Crystal, Symmetry, Method, Bulk modulus [GPa]
Al2 Bi1 La1 O6, P4/mmm, MACE-MPA-0 (machine-learned potential), 197